According to HSE06 on r²SCAN+rVV10 geometries, a t-ZrO2 (101) slab in vacuum (P42/nmc, 3 cation layers) (hkl for a 3.6 × 3.6 × 5.2 Å cell, adsorbate-free, in-plane cell optimized, areas quoted as cleaved) (remark: not checked against measurements) has a relative energy of the parent bulk polymorph, referenced to bulk monoclinic P21/c of 95.3 meV per cation.
According to LDA on r²SCAN+rVV10 geometries, a free-standing (011) film of 8 cation layers cut from polar orthorhombic (Pca21) HfO2 (polar axis c, with 1 × (O added as a peroxide) on each face per 37 Å² cell) (remark: not checked against measurements) has a relative energy of the parent bulk polymorph, referenced to bulk monoclinic P21/c of 48.6 meV per cation.